Simulation summary

formula & space group & functional & calculated energy band gap [eV] \\
\hline
Cu2Si & P-62m & SCAN+rVV10 & 0.0 \\